First-principles data

orthorhombic CoLiN (Pmn21, #31), +3% biaxial strain parallel to (010); r2SCAN; density of states within about 0.2 eV of the Fermi level 0.535 states/eV per atom; energy relative to the unstrained cell 10.41 meV/atom; mean in-plane stress, positive in tension 5.913 GPa
TiPdGe (P-62m), +1% uniaxial strain along [1-100]; MS-B86bl; density of states within about 0.2 eV of the Fermi level 0.467 states/eV per atom
orthorhombic Cu3IrTa4 (Pmmm, #47), +2.25% [010] uniaxial strain, lateral dimensions fixed; HISS+SOC; density of states within about 0.2 eV of the Fermi level 0.621 states/eV per atom; energy relative to the unstrained cell 6.087 meV/atom; uniaxial stress, positive in tension 5.353 GPa
L12 Rh3V, +2.4% biaxial strain parallel to (111); HSE06; density of states within about 0.2 eV of the Fermi level 0.385 states/eV per atom; mean Fermi velocity 7.114 10⁵ m/s